DFT results

With r²SCAN+U+rVV10, we obtain for triclinic nickel tantalum fluoride NiTa2F12 (space group #2) a magnetic moment of 0.13 μB per atom. With DFT-r2SCAN, we obtain for tetragonal V6FeCo intermetallic (space group #123) a magnetic moment of 0.10 μB per atom.